{"formula": "Pb2ZnWO6", "sg": "I4/m", "xc": "WC", "remark": "doubtful: it includes the strain energy of another functional's geometry", "heat of formation [eV atom⁻¹]": -1.75}
{"formula": "TaTiW2", "sg": "P42/mmc", "xc": "optB86b-vdW", "remark": "doubtful: it includes the strain energy of another functional's geometry", "heat of formation [eV atom⁻¹]": -0.01}
{"formula": "WMo2NbSe8", "sg": "P3m1", "xc": "HSE06+D3(BJ)", "heat of formation [eV atom⁻¹]": -0.77}
{"formula": "GaBiO", "sg": "R-3m", "xc": "SevenNet-0 (machine-learned potential)", "remark": "doubtful: it includes the strain energy of another functional's geometry", "heat of formation [eV atom⁻¹]": -0.84}
{"formula": "Sc6Bi2SbS3", "sg": "C2/m", "xc": "HSE06", "remark": "doubtful: it includes the strain energy of another functional's geometry", "heat of formation [eV atom⁻¹]": -1.42}
{"formula": "Ba4PBiO", "sg": "I4mm", "xc": "PBEsol", "heat of formation [eV atom⁻¹]": -1.51}
{"formula": "Ca3Cr2O7", "sg": "I4/mmm", "xc": "HSE06", "remark": "not the ground state; doubtful: it includes the strain energy of another functional's geometry", "heat of formation [eV atom⁻¹]": -2.49}
{"formula": "ordered Ba0.25Ca0.75Te", "sg": "Cmmm", "xc": "BLYP", "heat of formation [eV atom⁻¹]": -1.86}